DFT results

Within r2SCAN+rVV10//rev-vdW-DF2, Al–F bond scission in AlF* to give Al* and F* on Al-terminated NiAl(100) (remark: the same calculation in rev-vdW-DF2 missed its lab check) is found to have an activation energy (Ea) relative to the adsorbed reactant state of 0.63 eV and an ETS relative to the gas-phase reactant of -2.25 eV.

Within HISS, an O vacancy with 2 La substituting for 2 neighboring Hf near the a-HfO2/a-SiO2 interface (2.7 Å into the amorphous HfO2 from interface 1) (remark: one site in one model; a metastable level in HSE06; includes a wider rearrangement of the stack; involves a charge at which the stack's own anions bond to each other; the same calculation in HSE06 missed its lab check) is found to have a (+2/+1) charge transition level above the VBM of amorphous HfO2 of 2.30 eV.

Within r2SCAN-D4/SMD//B3LYP-D4, Zr(OH)F2–OZr(OH)3 + H2O (aqueous Zr–O cleavage, ZrO2 cluster model) (3 further explicit waters, in pure water, hydrolysis) (remark: this method missed its lab check; includes the metal's uptake of water; the metal may hold too few waters; forms with a further bridge, which can be much lower, were left out) is found to have a relative Gibbs energy of the pre-reactive complex (25 °C, separated reactants as zero) of -97.2 kJ/mol, a ΔG‡ (Zr–O cleavage, 25 °C, vs. separated reactants) of -51.2 kJ/mol and a Gibbs free energy of the product complex relative to the separated reactants at 25 °C of -65.3 kJ/mol.

Within DFT-HSE06, Y on a lattice site in diamond-cubic Ge (Fd-3m) (at the measured lattice, charge 0, spin 1/2, about C3v symmetry, nucleus: Ge with 4 Ge at 2.45 to 2.48 Å, 4.35 Å from the atom with the most spin, mean of 3 alike) (remark: this charge is never the stable one; probably depends on the cell's size; sensitive to the k-mesh; the isotropic part lacks core polarization) is found to have an isotropic ⁷³Ge hyperfine constant of -6.33 MHz and a ⁷³Ge axial hyperfine parameter b (defined by A∥ = a + 2b) of -1.62 MHz.

Within r2SCAN with semicore states, an O atom (bonded to 2 In and 1 Ga at 1.93 to 2.16 Å) in amorphous indium gallium zinc oxide with an atomic ratio of In:Ga:Zn = 3:2:1 (defect-free, quenched sample 4) (remark: such values missed their lab check; a learned potential made the glass; the sign means little, as η is near 1) is found to have a NQCC C_Q for ¹⁷O of 3.84 MHz.

the reaction NiCp2* → Ni(cyclo[CCHCHCHCH])(Cp)* + H* on Ni-terminated δ-Ni2Si(100) (axes b < a < c) was studied in harmonic transition-state theory on rev-vdW-DF2 (remark: this method missed its lab check on barriers; an adsorbate's ring lies on the surface, and has nearly left its metal), where its log10 of the backward rate constant in site⁻¹ s⁻¹ at 300 °C and unit coverages equals -15.5.

Within r2SCAN with semicore states, an In atom (bonded to 6 O at 2.06 to 2.25 Å) in amorphous In2O3 (defect-free, quenched sample 6) (remark: such values missed their lab check, which had only other elements; a learned potential made the glass) is found to have a QCC C_Q for In-115 of -126 MHz.

Within DD-r2SCAN, B on C's site next to a vacancy of Si in 4H-SiC (P63mc) (on the hexagonal site of Si and the quasi-cubic site of C, net spin 2 μB at charge -1 and 1 μB at charge -2) (remark: the same atoms are lower as another defect; such values missed their lab check) is found to have a vertical optical emission energy, conduction band to defect, charge -1 before capture of 0.58 eV, a vertical absorption energy for exciting an electron from the defect at charge -2 to the conduction band of 1.31 eV, a vertical photoluminescence energy for hole capture at charge -2 of 2.19 eV and a vertical valence-band-to-defect transition energy, initial charge -1 of 2.92 eV.

the formation of surface-bound ethylcyclopentadienyl and SiH3 from adsorbed cyclo[C(CH2CH3)(SiH3)CHCHCHCH] on the mixed Co–Si termination of CoSi2(110) was studied in r2SCAN+rVV10//rev-vdW-DF2 (remark: the same calculation in rev-vdW-DF2 missed its lab check; a lower path, on which other bonds change too, may exist; it probably has a faster way to split), where its activation energy (Ea) relative to the adsorbed reactant state equals 2.20 eV and its ETS relative to the gas-phase reactant equals 0.25 eV.

F on O's site next to a vacancy of Ge in α-quartz GeO2 (P3121) (charge -3) was studied in DFT-r2SCAN, where its q_Bader(O) averaged over 2 atoms 2.6 Å from the defect center equals -1.23 e, its Bader partial charge q on one oxygen atom lying 3.0 Å from the defect center equals -1.23 e, its Bader partial charge q on one germanium atom lying 3.3 Å from the defect center equals 2.43 e, its Bader charge on a single Ge atom at 3.4 Å from the defect centre, the lower of 2 distinct values there equals 2.43 e, its Ge QTAIM charge (single atom, 3.4 Å from the defect centre, higher-valued of 2 site types there) equals 2.56 e and its Bader partial charge q on one oxygen atom lying 3.7 Å from the defect center equals -1.25 e.

Within r2SCAN+rVV10//rev-vdW-DF2, the reaction Si2H6* → SiH3SiH2* + H* on Si-terminated C54-TiSi2(111) precovered with 15.4 F per nm² (1.36 nm² cell) (remark: the same calculation in rev-vdW-DF2 missed its lab check on clean surfaces' barriers; the surface itself rearranges; the layer rearranges into a lower form than its reference; it may split as it lands; the layer has a lower arrangement that the search missed; counts from the reactant's rearranged layer; the top may be too high, as its layer is in a higher form than the reactant's; may include a further rebuilding of the surface) is found to have an activation energy (Ea) relative to the adsorbed reactant state of 1.48 eV.

Within RPBE//r2SCAN+rVV10, the reaction HBr(g) → Br(surface) + 1/2 H2(g) on Br-covered Mo(100) at a coverage of 7.6 Br atoms/nm², starting from the clean surface (0.79 nm² cell) (remark: r2SCAN+rVV10 missed its lab check; r2SCAN+rVV10's magnetism here may be an artefact) is found to have an average reaction energy from zero to this coverage of -1.75 eV.

An In atom (with a share of the trapped electrons; neighbours O at 2.12, 2.13, 2.27 and 2.38 Å; nearest metal Ga at 2.76 Å; 1.62 Å from the defect) at an O vacancy (charge 0; the missing O was bonded to 2 In and 1 Ga; nearest metals In at 1.6 Å, Ga at 1.7 Å, In at 2.2 Å, In at 3.1 Å and Zn at 3.5 Å) in amorphous indium gallium zinc oxide with an atomic ratio of In:Ga:Zn = 3:1:1 was studied in LAK ΔSCF on r2SCAN geometries (remark: not checked against measurements; a learned potential made the glass), where its XPS chemical shift ΔEb of the In 3d level relative to its mean in the defect-free film equals -0.18 eV.

Within r2SCAN-D4/SMD//B3LYP-D4, NH2O⁻-mediated Si–Ge bond scission in the SiGe model cluster SiH(GeH3)2-GeH3 in water (3 further explicit waters, etchant at 1 mol/L, associative path) (remark: this method missed its lab check; the change with temperature is unreliable; ωB97M-V's barriers for Ge and SiGe are far above those from measured etch rates) is found to have a log10 of the per-bond transition state theory rate in s⁻¹ at 80 °C in 1 M etchant of 2.4.

Within transition-state theory on HSE06-D3(BJ)//r2SCAN+rVV10, the etch step (*Si)(*SiH)2SiBr + HBr(g) → (*SiH)2SiBr2 + *SiH (HBr breaking the Si-Si back bond) on Si(110), with one H on each top Si atom (1.25 nm² cell) (remark: r2SCAN+rVV10 missed its lab check on barriers) is found to have a log base 10 of the number of barrier crossings per second per open site from the gas at 25 °C and 1 Torr of -31.5, a log base 10 of the number of barrier crossings per second per open site from the gas at 250 °C and 1 Torr of -16.5, a log base 10 of the number of barrier crossings per second per open site from the gas at 600 °C and 1 Torr of -8.5, a log10 of the elementary-step rate constant in s⁻¹ from the adsorbed state at T = 25 °C of -25.9, a log10 of the elementary-step rate constant in s⁻¹ from the adsorbed state at T = 250 °C of -9.3 and a log10 of the elementary-step rate constant in s⁻¹ from the adsorbed state at T = 600 °C of -0.5.

Within r2SCAN molecular dynamics, the recoil ejection of Si(NH2)2 from the surface of reconstructed amorphous Si3N4 with NH2 and NH, plus 1.7 HF per nm² (kick along the outward normal to the group Si(NH2)2 as a whole, which has 2 Si-N bonds to the surface and whose Si lies 1.98 Å below the highest atom, 1.16 nm² cell at 0 K, one trajectory after a recoil of 13.83 eV) (remark: a learned potential made the glass) is found to have a Si(NH2)2 height at 8.11 fs relative to its initial position of 0.520 Å, a Si(NH2)2 height at 16.86 fs relative to its initial position of 1.01 Å, a Si(NH2)2 height at 28.86 fs relative to its initial position of 1.51 Å, a Si(NH2)2 height at 48.36 fs relative to its initial position of 2.02 Å, a Si(NH2)2 height at 78.3 fs relative to its initial position of 2.50 Å and a Si(NH2)2 height at 114.73 fs relative to its initial position of 3.01 Å.

Hf-doped ZnO (P63mc, 6.25% of Zn sites substituted, 2.6×10²¹ cm⁻³) (periodic array of neutral dopants, at the undoped r2SCAN lattice, site symmetry 3m, no spin-orbit coupling) was studied in LAK on r2SCAN geometries (remark: not checked against measurements; another form is close in energy, and other methods may prefer it), where its EF − E_CBM of the pure host at equal electron concentration with a homogeneous compensating background charge equals 2.400 eV.

Within r2SCAN+rVV10//rev-vdW-DF2, the reaction Ti(CH3)2(Cp)* → Ti(CH3)(Cp)* + CH3* on Si/Ti-terminated Ti5Si3(0001) (remark: this method puts whole depositions too far uphill; run without spin, with rev-vdW-DF2's change with spin added; the program warned about an electronic state) is found to have a ΔE_rxn (species adsorbed separately) of -0.93 eV.

Within DFT-r2SCAN, an O atom (bonded to 2 In and 1 Zn; 3.26 Å from the defect) at an O vacancy holding one H (charge -1; as H on metal; the missing O was bonded to 3 In and 1 Zn; nearest metals Zn at 1.8 Å, In at 1.9 Å, Zn at 2.0 Å, In at 2.8 Å and In at 3.7 Å) in amorphous In-Zn oxide (In:Zn = 1:3) (remark: not checked against measurements; a learned potential made the glass; it may ionize in a larger cell; metals trap two of the electrons, and in HSE06 such forms are almost never as stable as charge +1; includes a lasting rearrangement of the glass; without the cell's charged background, about 0.2 eV higher per unit of positive charge; with the core hole its sign may differ) is found to have an initial-state O 1s binding energy relative to the average for oxygen in the defect-free film of -0.24 eV and an initial-state contribution to the O 1s binding energy shift, referenced to the same atom with no defect present of 0.22 eV.

the vapor-phase conversion of Ru(C6H6) into RuH(C6H6)F via HF oxidative addition was studied in ωB97X-D3(BJ), where its reacting F-H bond distance in reactant 2 equals 0.93 Å, its Mayer bond order (MBO) of the reactive F–H bond in the second reactant equals 0.97 and its q(F) (Hirshfeld, second reactant) equals -0.22 e.

Within DFT-HSE06, a Ni interstitial defect in cubic ordered Mg0.25Zn0.75Se (P-43m) (an ordered alloy) (remark: a lower state may be missing; this method missed its lab check on levels) is found to have a ZPL (h⁺ capture at q = 0) of 2.12 eV, a Franck-Condon shift dFC for capture of a hole by a center of charge 0 of 0.47 eV, a mean phonon energy Eph for capture of a hole by the 0 charge state of 22 meV, a lower bound on the HR factor for hole capture at charge 0 of 21.5, a classical activation energy for non-radiative capture of a hole by the defect with charge 0 of 1.44 eV and a PL peak position for radiative hole capture by the 0 charge state of 1.65 eV.

Within r2SCAN+rVV10, a freestanding (101)-oriented Hf0.5Zr0.5O2 thin film 8 cation layers thick, cut from the ferroelectric orthorhombic Pca2_1 phase (polar axis c, Hf and Zr in alternate planes, 1×2 cell, with 1 × (F⁻ added on the positive face and O replaced by F on the negative face) per 74 Å² cell) (remark: not checked against measurements; the bare film is only metastable) is found to have a change in ionization potential relative to the bare film (from the bulk VBM, averaged over both surfaces) of 0.72 eV.

Within harmonic transition-state theory on rev-vdW-DF2, HI* → H* + I* on CH3-precovered Ru(0001) (6.9 CH3/nm²) (1.02 nm² cell) (remark: this method missed its lab check on clean surfaces' barriers; the saddle has no imaginary mode on a rigid slab; any barrier to entering the layer is left out; the saddle is mainly another motion than the bond's breaking) is found to have a decadic logarithm of the reactive sticking coefficient at 300 °C in the absence of blocking by the layer of -3.5.

Li on Al's site in wurtzite AlN (P63mc) (charge -1, spin 1/2, about C3v symmetry, nucleus: Al with 4 N at 1.85 to 1.91 Å, 4.92 Å from the atom with the most spin, mean of 3 alike) was studied in PBEsol on HSE06 geometries (remark: the isotropic part lacks core polarization), where its ²⁷Al isotropic hyperfine coupling constant equals 1.27 MHz and its b(²⁷Al) = (A∥ − A_iso)/2 equals 1.01 MHz.